Simulation summary

At the PBE level, WAs(10-10) (P63mc) (7.9 Å film) (remark: doubtful) shows a DOS within ~0.4 eV of EF of 0.840 states/eV per atom.
According to PBE, a neutral Ti-on-Nb antisite in NbTi3Si4 (Pmmm) (under +1% of biaxial strain in the (001) plane (on the ordered crystal's own axes), 32-atom cell) has a DOS within ~0.4 eV of EF of 0.616 states/eV per atom.